MS-B86bl gives NbW5Mo (space group Fmm2) a DOS near E$_F$ (about ±0.2 eV) of 0.413 states/eV per atom. SOGGA11 gives Au2Mg3 (space group R-3m) a DOS near E$_F$ (about ±0.2 eV) of 0.387 states/eV per atom. HSE gives Al$_2$CoTi (space group P4/mmm) a DOS near E$_F$ (about ±0.2 eV) of 0.348 states/eV per atom and a Fermi-surface average of v$_F$ of 6.964 10⁵ m/s. WC gives Ta$_5$W$_3$ (space group P4/mmm) a DOS near E$_F$ (about ±0.2 eV) of 0.934 states/eV per atom. GGA-PBEsol gives Cu$_3$Ni$_3$Sn$_2$ (space group Pm) (-1.2% biaxial strain in the (010) plane) a DOS near E$_F$ (about ±0.2 eV) of 0.469 states/eV per atom, a strain energy of 3.187 meV per atom and a mean in-plane stress (negative in compression) of -3.243 GPa. SCAN predicts that Ag$_2$AuSn$_2$ (space group Pmma) (on the lattice of AuCo2Sn2) has a DOS near E$_F$ (about ±0.2 eV) of 0.308 states/eV per atom. GGA-PBEsol predicts that BiSc$_5$Se$_4$ (space group Immm) has a DOS near E$_F$ (about ±0.2 eV) of 0.548 states/eV per atom, a G$_H$ of 41.24 GPa, a Young's modulus (Voigt–Reuss–Hill average) of 106.2 GPa, a Poisson's ratio ν$_H$ in the Hill approximation of 0.288, a polycrystalline P-wave velocity of 4.825 km s⁻¹ and an isotropic aggregate V$_S$ of 2.634 km s⁻¹. GGA-PBEsol gives FeIr$_3$ (space group I4/mmm) a DOS near E$_F$ (about ±0.2 eV) of 1.089 states/eV per atom, a Fermi-surface average of v$_F$ of 3.855 10⁵ m/s, a spin polarization ratio near the Fermi energy of 6.65 %, a G$_H$ of 188.1 GPa, a Young's modulus (Voigt–Reuss–Hill average) of 465.8 GPa and an elastic stiffness c11 of 460.9 GPa.